Computed values

At the HSE06 hybrid DFT level, a N_O-Si_Ge pair in argutite (germanium dioxide) (charge 0, spin 1/2, about C2v symmetry, nucleus: O with 1 Si at 1.80 Å and 2 Ge at 1.89 to 1.93 Å, 2.58 Å from the atom with the most spin, mean of 4 alike) shows a ¹⁷O HFC principal value Aii (lowest in magnitude) of -0.49 MHz, a ¹⁷O principal hyperfine coupling constant (middle by magnitude) of -0.65 MHz, a ¹⁷O HFC principal value Aii (greatest in magnitude) of -9.96 MHz and a core spin-polarisation contribution to A_iso(¹⁷O) of 2.22 MHz.
According to HSE06 hybrid DFT, a Lu_Hf-Sn_Hf pair in monoclinic hafnium oxide (charge +1, spin 1, about C1 symmetry, nucleus: O with 2 Hf at 2.12 to 2.21 Å and 1 Lu at 2.23 Å, with the most spin) has a ¹⁷O HFC principal value Aii (lowest in magnitude) of 36.6 MHz, a ¹⁷O principal hyperfine coupling constant (middle by magnitude) of 37.4 MHz, a ¹⁷O HFC principal value Aii (greatest in magnitude) of -141 MHz and a core spin-polarisation contribution to A_iso(¹⁷O) of 50.2 MHz.
According to HSE06 hybrid DFT, a Fe_Ga-Zr_Ga pair in beta-gallium oxide in C2/m, No. 12 (charge +1, spin 5/2, on the Ga site with 6 O at a mean 2.00 Å and the Ga site with 6 O at a mean 2.00 Å, about C1 symmetry, nucleus: O with 3 Ga at 1.87 to 2.10 Å and 1 Fe at 2.05 Å, 2.05 Å from the atom with the most spin) has a ¹⁷O HFC principal value Aii (lowest in magnitude) of -6.91 MHz, a ¹⁷O principal hyperfine coupling constant (middle by magnitude) of -7.14 MHz, a ¹⁷O HFC principal value Aii (greatest in magnitude) of -15.8 MHz and a core spin-polarisation contribution to A_iso(¹⁷O) of 2.35 MHz.
According to HSE06 hybrid DFT, the point defect Ru_Zr in monoclinic zirconia (charge -1, spin 1/2, about C1 symmetry, nucleus: O with 1 Ru at 2.00 Å and 2 Zr at 2.05 to 2.08 Å, 2.0 Å from the atom with the most spin) has a ¹⁷O HFC principal value Aii (lowest in magnitude) of 3.22 MHz, a ¹⁷O principal hyperfine coupling constant (middle by magnitude) of 7.21 MHz, a ¹⁷O HFC principal value Aii (greatest in magnitude) of -9.40 MHz and a core spin-polarisation contribution to A_iso(¹⁷O) of 1.59 MHz.
At the HSE06 hybrid DFT level, a Mg_Zn-Sn_Zn pair in wurtzite zinc oxide in P6_3mc, No. 186 (charge +1, spin 1/2, about Cs symmetry, nucleus: O with 4 Zn at 1.96 to 1.99 Å, 3.79 Å from the atom with the most spin) (remark: probably depends on the cell's size) shows a ¹⁷O HFC principal value Aii (lowest in magnitude) of -18.1 MHz, a ¹⁷O principal hyperfine coupling constant (middle by magnitude) of -18.1 MHz, a ¹⁷O HFC principal value Aii (greatest in magnitude) of -20.5 MHz and a core spin-polarisation contribution to A_iso(¹⁷O) of 0.06 MHz.
At the HSE06 hybrid DFT level, a Sc_Mg-Ti_Mg pair in B1 magnesium oxide (charge +1, spin 1, about C2v symmetry, nucleus: O with 1 Sc at 2.13 Å and 5 Mg at 2.13 Å, 4.65 Å from the atom with the most spin, mean of 2 alike) shows a ¹⁷O HFC principal value Aii (lowest in magnitude) of 0.23 MHz, a ¹⁷O principal hyperfine coupling constant (middle by magnitude) of 0.32 MHz, a ¹⁷O HFC principal value Aii (greatest in magnitude) of -0.68 MHz and a core spin-polarisation contribution to A_iso(¹⁷O) of 0.20 MHz.
At the HSE06 hybrid DFT level, a La_Hf-Si_Hf pair in ordered Hf0.5Zr0.5O2 in Pc, No. 7 (polar orthorhombic phase, Hf and Zr in alternate (001) planes, charge 0, spin 1/2, about C1 symmetry, nucleus: O with 1 O at 2.09 Å, 1 Hf at 2.14 Å and 2 Zr at 2.17 to 2.26 Å, with the most spin) (remark: a lower, rearranged state exists) shows a ¹⁷O HFC principal value Aii (lowest in magnitude) of 25.1 MHz, a ¹⁷O principal hyperfine coupling constant (middle by magnitude) of 26.2 MHz, a ¹⁷O HFC principal value Aii (greatest in magnitude) of -276 MHz and a core spin-polarisation contribution to A_iso(¹⁷O) of 86.2 MHz.